First-principles data

r2SCAN+rVV10 run on AgSbBr4 (I-4m2) finished: crystal density = 4.98 g/cm^3, atomisation energy per atom = 2.50 eV atom⁻¹
r2SCAN+U+rVV10 run on ZnFeInO4 (P2/m) finished: crystal density = 6.05 g/cm^3, energy above the lowest-energy combination of other phases = 4 meV/atom
r²SCAN run on tetratantalum hafnium pentacarbide (I4/m) finished: crystal density = 14.10 g/cm^3, energy above the lowest-energy combination of other phases = 1 meV/atom, atomisation energy per atom = 8.41 eV atom⁻¹, total DOS at the Fermi energy = 0.28 per eV per atom
r²SCAN run on Rb2LiLaBr6 (Fm-3m) finished: crystal density = 3.74 g/cm^3, energy above the lowest-energy combination of other phases = 54 meV/atom, atomisation energy per atom = 3.55 eV atom⁻¹ [experiment: Rb2LiLaBr6 (elpasolite, Fm-3m): density = 3.9 g/cm³ (single crystal, Ce-doped)]
r²SCAN run on Li7Mo4N8 (R-3m) finished: crystal density = 5.35 g/cm^3, energy above the lowest-energy combination of other phases = -31 meV/atom, atomisation energy per atom = 4.56 eV atom⁻¹, total DOS at the Fermi energy = 0.09 per eV per atom
r²SCAN run on Li3MgZn4 (I-42d) finished: crystal density = 4.32 g/cm^3, atomisation energy per atom = 1.74 eV atom⁻¹, total DOS at the Fermi energy = 0.27 per eV per atom
r²SCAN run on AgFe2O4 (P-1) finished: crystal density = 5.11 g/cm^3, energy above the lowest-energy combination of other phases = 93 meV/atom, atomisation energy per atom = 4.53 eV atom⁻¹
r²SCAN run on Sr3Rh(CN)3 (P6_3/m) finished: crystal density = 3.97 g/cm^3, atomisation energy per atom = 5.54 eV atom⁻¹